Computed values

compound	space group	case	theory	shortest O-Si interatomic distance [angstrom]	shortest O-Ta interatomic distance [angstrom]
TaSi<sub>2</sub>	P6<sub>2</sub>22	O interstitial, a further low-energy site, O surrounded by 2 Si and 2 Ta, offset 1.40 Å from the closest undisplaced Si position	r2SCAN	1.71	2.08